Computed values

HSE06 (partly with r²SCAN force constants) + T-matrix and Boltzmann transport gives an Al dopant on a C site (AlC) in 4H-silicon carbide (4H, Al on the C(h) site, off-center (interstitial–vacancy-like), q = +4, 1 unpaired electron, 1×10²⁰ cm⁻³, no free-carrier scattering) (remark: the same calculation in r2SCAN missed its lab check on dopants that give free carriers; the defect's scattering is probably a little low; leaves out scattering by the defect's spin or reorientation; rough, as its electronic state depends on the k-points) an average rate of phonon scattering by defects at 2 THz from bond-stiffness changes alone of 2.6 ns⁻¹, an average rate of phonon scattering by defects at 3 THz from bond-stiffness changes alone of 22 ns⁻¹, an average rate of phonon scattering by defects at 4 THz from bond-stiffness changes alone of 140 ns⁻¹, an average rate of phonon scattering by defects at 6 THz from bond-stiffness changes alone of 310 ns⁻¹, an average rate of phonon scattering by defects at 8 THz from bond-stiffness changes alone of 200 ns⁻¹ and an average rate of phonon scattering by defects at 12 THz from bond-stiffness changes alone of 200 ns⁻¹.

r²SCAN + T-matrix and Boltzmann transport predicts that an Ir dopant on an In site (IrIn) in ZnInGaO₄ (indium gallium zinc oxide) [R3m] (ordered host, 1×10²⁰ defects per cm³ in charge state 0) (remark: this method missed its lab check; the real, disordered material conducts heat much less well) has an average rate of phonon scattering by defects at 0.5 THz from bond-stiffness changes alone of 0.0036 ns⁻¹, an average rate of phonon scattering by defects at 1 THz from bond-stiffness changes alone of 0.054 ns⁻¹, an average rate of phonon scattering by defects at 1.5 THz from bond-stiffness changes alone of 0.28 ns⁻¹, an average rate of phonon scattering by defects at 2 THz from bond-stiffness changes alone of 0.95 ns⁻¹, an average rate of phonon scattering by defects at 3 THz from bond-stiffness changes alone of 29 ns⁻¹ and an average rate of phonon scattering by defects at 4 THz from bond-stiffness changes alone of 31 ns⁻¹.

HSE06 (partly with r²SCAN force constants) + T-matrix and Boltzmann transport gives interstitial P in bixbyite In2O3 [Ia-3] (charge +5, no free-carrier scattering, 1e20 defects/cm³) (remark: the same calculation in r2SCAN missed its lab check on dopants that give free carriers; the defect's scattering is probably a little low; rough, as an atom is too loosely held to be harmonic) an average rate of phonon scattering by defects at 0.5 THz from bond-stiffness changes alone of 2.1 ns⁻¹, an average rate of phonon scattering by defects at 1 THz from bond-stiffness changes alone of 97 ns⁻¹, an average rate of phonon scattering by defects at 1.5 THz from bond-stiffness changes alone of 220 ns⁻¹, an average rate of phonon scattering by defects at 2 THz from bond-stiffness changes alone of 220 ns⁻¹, an average rate of phonon scattering by defects at 3 THz from bond-stiffness changes alone of 230 ns⁻¹ and an average rate of phonon scattering by defects at 4 THz from bond-stiffness changes alone of 210 ns⁻¹.

r²SCAN + T-matrix and Boltzmann transport predicts that Ge on Zn's site in ZnTe [F-43m] (neutral, 1e20 defects/cm³) (remark: this method missed its lab check) has an average rate of phonon scattering by defects at 0.5 THz from bond-stiffness changes alone of 2.0 ns⁻¹, an average rate of phonon scattering by defects at 1 THz from bond-stiffness changes alone of 220 ns⁻¹, an average rate of phonon scattering by defects at 1.5 THz from bond-stiffness changes alone of 64 ns⁻¹ and an average rate of phonon scattering by defects at 2 THz from bond-stiffness changes alone of 38 ns⁻¹.

r²SCAN + T-matrix and Boltzmann transport predicts that a W dopant on a Ge site (WGe) in rutile germanium dioxide [P4₂/mnm] (q = +2, defect density 1×10²⁰ cm⁻³, without phonon-carrier scattering) (remark: this method missed its lab check on dopants that give free carriers; the defect's scattering is probably a little low) has an average rate of phonon scattering by defects at 1.5 THz from bond-stiffness changes alone of 0.85 ns⁻¹, an average rate of phonon scattering by defects at 2 THz from bond-stiffness changes alone of 110 ns⁻¹, an average rate of phonon scattering by defects at 3 THz from bond-stiffness changes alone of 10 ns⁻¹, an average rate of phonon scattering by defects at 4 THz from bond-stiffness changes alone of 44 ns⁻¹, an average rate of phonon scattering by defects at 6 THz from bond-stiffness changes alone of 77 ns⁻¹ and an average rate of phonon scattering by defects at 8 THz from bond-stiffness changes alone of 69 ns⁻¹.

PBEsol (partly with r²SCAN force constants) + T-matrix and Boltzmann transport gives interstitial P in monoclinic HfO2 [P21/c] (charge +3, no free-carrier scattering, 1e20 defects/cm³) (remark: the same calculation in r2SCAN missed its lab check on dopants that give free carriers; the defect's scattering is probably a little low; the host's anharmonic force constants fit less well than usual) an average rate of phonon scattering by defects at 1.5 THz from bond-stiffness changes alone of 7.3 ns⁻¹, an average rate of phonon scattering by defects at 2 THz from bond-stiffness changes alone of 26 ns⁻¹, an average rate of phonon scattering by defects at 3 THz from bond-stiffness changes alone of 110 ns⁻¹, an average rate of phonon scattering by defects at 4 THz from bond-stiffness changes alone of 140 ns⁻¹, an average rate of phonon scattering by defects at 6 THz from bond-stiffness changes alone of 160 ns⁻¹ and an average rate of phonon scattering by defects at 8 THz from bond-stiffness changes alone of 190 ns⁻¹.

PBEsol (partly with r²SCAN force constants) + T-matrix and Boltzmann transport predicts that La on Al's site in AlSb [F-43m] (neutral, La relaxed off the site, like an interstitial beside a vacancy, 1e20 defects/cm³) (remark: the same calculation in r2SCAN missed its lab check) has an average rate of phonon scattering by defects at 0.5 THz from bond-stiffness changes alone of 0.35 ns⁻¹, an average rate of phonon scattering by defects at 1 THz from bond-stiffness changes alone of 13 ns⁻¹, an average rate of phonon scattering by defects at 1.5 THz from bond-stiffness changes alone of 110 ns⁻¹, an average rate of phonon scattering by defects at 2 THz from bond-stiffness changes alone of 97 ns⁻¹ and an average rate of phonon scattering by defects at 3 THz from bond-stiffness changes alone of 49 ns⁻¹.

HSE06 (partly with r²SCAN force constants) + T-matrix and Boltzmann transport gives a Zn interstitial defect (Znᵢ) in β-gallium oxide [C2/m] (q = +2, defect density 1×10²⁰ cm⁻³, without phonon-carrier scattering) (remark: the same calculation in r2SCAN missed its lab check on dopants that give free carriers; the defect's scattering is probably a little low; the longest shear waves are probably too slow) an average rate of phonon scattering by defects at 1 THz from bond-stiffness changes alone of 1.3 ns⁻¹.

HSE06 (partly with r²SCAN force constants) + T-matrix and Boltzmann transport gives a Hf dopant on a Mg site (HfMg) in MgO (magnesium oxide) [Fm3̄m] (q = +1, 1 unpaired spin, defect density 1e20 cm⁻³, without phonon-carrier scattering) (remark: the same calculation in r2SCAN missed its lab check on dopants that give free carriers; the defect's scattering is probably a little low; leaves out scattering by the defect's spin or reorientation) an average rate of phonon scattering by defects at 2 THz from bond-stiffness changes alone of 0.82 ns⁻¹, an average rate of phonon scattering by defects at 3 THz from bond-stiffness changes alone of 4.7 ns⁻¹, an average rate of phonon scattering by defects at 4 THz from bond-stiffness changes alone of 16 ns⁻¹, an average rate of phonon scattering by defects at 6 THz from bond-stiffness changes alone of 46 ns⁻¹, an average rate of phonon scattering by defects at 8 THz from bond-stiffness changes alone of 69 ns⁻¹ and an average rate of phonon scattering by defects at 12 THz from bond-stiffness changes alone of 160 ns⁻¹.